Computed values

Task: estimate the r2SCAN+U result for BeMnF4 (Cmcm).
Answer: ΔE_f -3.21 eV/atom

Q: What does r2SCAN+D4 give for Cl7 O1 P1 (Cm)?
A: The ΔE_f is -0.75 eV/atom.